{"formula": "ZrSi₄C₅", "sg": "P3m1, No. 156", "xc": "PBEsol+SOC", "remark": "doubtful: it includes the strain energy of another functional's geometry", "heat of formation [eV/atom]": -0.11}
{"formula": "Si₅C", "sg": "Imm2, No. 44", "xc": "HSE12s", "atomic volume [Å3/atom]": 16.2}